Calculated properties

* MgTiRhGa in F-43m: PBEsol electron effective mass 1.60 m_0